Formula & System & Functional & Remark & Minimum segregation energy over all sites, relative to the most stable bulk Ir site (negative if bound) [eV] \\
\hline
Ta at the Σ7(321)[-111] symmetric tilt GB in fcc Ir & 1.21 solute atoms per nm² & RPBE & the same calculation in r2SCAN missed its lab check & -0.16 \\